cubic boron nitride, chromium dopant on a boron site | HSE06 (remark: this charge state isn't settled) | shortest Cr–N bond length, q = +1: 1.75 Å | chromium displacement from the lattice site in the +1 charge state: 0.02 Å | shortest Cr–N bond length, q = 0: 1.80 Å | chromium displacement from the lattice site in the 0 charge state: 0.08 Å | shortest Cr–N bond length, q = -1: 1.83 Å | chromium displacement from the lattice site in the -1 charge state: 0.01 Å